Simulation summary

peroxyacetic acid/HF oxidation of the Ge-Ge bond in Ge(OH)3-GeH3, a cluster model of germanium, in water, 3 more explicit waters, c(etchant) = 1 mol/L, etchant preassembled, oxidation in multiple steps / ωB97M-V/SMD//B3LYP-D4 (remark: this method missed its lab check; the change with temperature is unreliable; ωB97M-V's barriers for Ge and SiGe are far above those from measured etch rates) / Δ‡G at 80 °C (greatest increase from the reactants or any preceding local minimum) 106.4 kJ/mol / common logarithm of the transition-state theory (TST) rate per bond per second with 1 molar pre-associated etchant at 80 °C -2.9
C on Si's site near the interface of Al2O3 on 4H-SiC(0001), 3.4 Å into the 4H-SiC from interface 1, the Si face, (0001), of 4H-SiC against Al2O3, at a site bonded to 4 C / HSE06 (remark: one site in one model; one charge is only metastable; this method missed its lab check; includes rebonding) / vertical (+1 → 0) level relative to the valence band maximum of 4H-SiC 1.37 eV / relaxation energy after the vertical transition from charge +1 to 0 1.69 eV / configuration-coordinate difference ΔQ between the +1 and 0 charge states 3.1 amu^½ Å
gaseous Hf(MeCp)(NMe2)2, name: bis(dimethylamido)(methylcyclopentadienyl)hafnium / binary-encounter-Bethe (BEB) theory on G0W0 levels//ωB97X-D3(BJ) (remark: not checked against measurements) / total electron-impact ionization cross section at the peak 39.0 Å² / E(σ_max) for electron-impact ionization 70 eV
ordered inverse spinel zinc orthostannate (P4122, No. 91), Se_O, Wyckoff site 8d, coordinated by 3 Zn and 1 Sn at an average distance of 2.04 Å / DD-RSH-CAM (remark: a further charge may be stable) / maximum stable charge state, q_max 4 e / lowest thermodynamically stable charge state 0.00 e
baddeleyite-type HfO2 (P21/c) containing compensating V_O on 3.12% of the O sublattice and 12.5% Y (cation basis) that fills in turn neighboring cation planes whose normal is the polar phase's b axis, Hf28Y4O62 supercell, zero stress / HSE06 / mean static relative permittivity at constant strain 16.8 / lowest principal static κ at fixed strain 14.7 / intermediate principal static dielectric constant at constant strain 17.6 / largest principal static ε_r at constant strain 18.0
bare Al(111) substrate, ordered monolayer of the phosphonic acid C2H7O3P (R-PO(OH)2 → RPO3H* + ½ H2, R = ethyl), packing density 4.15 molecules/nm², 2 per supercell / r2SCAN+rVV10 on rev-vdW-DF2 geometries (remark: this kind of calculation missed its lab check; such changes were mostly too negative; a thicker slab binds a little more weakly) / Φ_coated − Φ_uncoated -1.97 eV
hexagonal aluminum nitride (AlN) (P63mc, No. 186), brittle cleavage along a (10-10) sheet of Cd solutes occupying Al lattice sites, hexagonal wurtzite, cadmium sheet concentration 1.62 atoms per nm² or 1 for every 4 primitive 2D cells, uncharged cell, split between atomic planes spaced 1.79 Å, each surface exposing both Al and N / r2SCAN (remark: not checked against measurements; may depend on the slab's thickness) / change in relaxed cleavage energy per cadmium atom (energy of segregation from the crystal to the cleaved surface, negative means embrittlement) -2.02 eV / relative change in relaxed cleavage energy compared with the pristine crystal -10.8 % / relaxed work of separation W_sep (both surfaces combined) 4.32 J m-2
gaseous Zr(NHMe)(NMe2)3⁺, doublet, cation of: tris(dimethylamido)(methylamido)zirconium / ωB97X-D3(BJ) / minimum Hirshfeld fragment spin population ρ_s among the NMe₂ ligands 0.01 / max Hirshfeld ρ_spin (one NMe2 ligand) 0.93
Nb2N (P-31m), Bi migration by the vacancy mechanism, on Nb's site, paired with a vacancy of Nb / r2SCAN / Bader atomic charge of bismuth in the transition-state configuration 0.02 e / μ(Bi) at the transition state 0 μB / transition-state relaxation volume 6.8 Å³ / shortest Bi–N separation in the transition-state geometry 2.38 Å / shortest Bi–Nb separation in the transition-state geometry 2.89 Å
aqueous oxidation of the SiH(OH)-Si back bond at an edge site of an H-capped Si10 cluster modelling silicon (100), by H2O2 with F⁻, 3 more explicit waters, c(etchant) = 1 mol/L, etchant preassembled, oxidation in multiple steps / LC-ωPBE-D3(BJ)/SMD//B3LYP-D4 (remark: this method missed its lab check) / Δ‡G at 25 °C (greatest increase from the reactants or any preceding local minimum) 79.2 kJ/mol / common logarithm of the transition-state theory (TST) rate per bond per second with 1 molar pre-associated etchant at 25 °C -1.1
amorphous In-Ga-O with In:Ga = 3:1, Ga atom (with a share of the trapped electrons; neighbours O at 1.90, 1.91 and 1.98 Å; nearest metal Ga at 2.70 Å; 3.89 Å from the defect) at interstitial H (charge -1; as a hydroxyl; nearest metals In at 2.6 Å, In at 2.6 Å, In at 2.7 Å, In at 2.7 Å and In at 3.1 Å) / HSE06 ΔSCF on r2SCAN geometries (remark: not checked against measurements; a learned potential made the glass; metals trap two of the electrons, and in HSE06 such forms are almost never as stable as charge +1; includes a lasting rearrangement of the glass; without the cell's charged background, about 0.2 eV higher per unit of positive charge) / E_B(Ga 2p) − ⟨E_B(Ga 2p, defect-free film)⟩ -0.42 eV
low quartz (silica), S_O-H_i associate, total magnetization (μB): 0 for q = +1, 1 for q = 0, metastable minimum for q = 0 / HSE06 (remark: one charge is never the lowest (negative U)) / (+/0) donor level above the valence band 5.89 eV / (+/0) donor level below the conduction band 1.93 eV
baddeleyite (zirconia), Nb_Zr-O_i associate, charge -2, spin 1/2, about C1 symmetry, nucleus: Nb with 8 O at 2.04 to 2.39 Å, part of the defect and with the most spin / r2SCAN on HSE06 geometries (remark: transition-metal guests' couplings missed their lab check; much of the isotropic part may be the PAW potential's error; the PAW potential put a test molecule's isotropic part far off; the orbital term is left out, and may be large; in a test radical the isotropic part was over 25% off the all-electron value) / ⁹³Nb Fermi contact hyperfine coupling a_iso -253 MHz
Ga-V co-doped m-ZrO2 (P21/c), 9.38 cat% Ga and 9.38 cat% V, 0 GPa, Zr26Ga3V3O64 quasirandom supercell, single configuration / LDA (remark: not checked against measurements) / computed VBM–CBM gap (counting any defect levels) 2.02 eV
In vacancy close to the interface between HfO2 and the In-terminated InAs(001) surface, 3.5 Å into the InAs from interface 2, the lower cation-terminated (001) face of InAs against HfO2, at a site bonded to 4 As / HSE06 (remark: one site in one model; one charge is only metastable; the defect moves or rebonds away from this site; this method missed its lab check; includes rebonding) / configuration-coordinate difference ΔQ between the +1 and 0 charge states 33.0 amu^½ Å
isolated Mo adatom at the A step of stepped Pd(111) (square microfacet) / transition-state theory on PBEsol (remark: the same calculation in r2SCAN+rVV10 missed its lab check on barriers; the adatom is metastable, as it's lower once it enters or rearranges the surface; functionals disagree on its spin) / k_hop,down per path (T = 25 °C) 2.4e-09 s⁻¹ / k_hop,down per path (T = 100 °C) 4.6e-05 s⁻¹ / k_hop,down per path (T = 250 °C) 3.4 s⁻¹ / k_hop,down per path (T = 400 °C) 1700 s⁻¹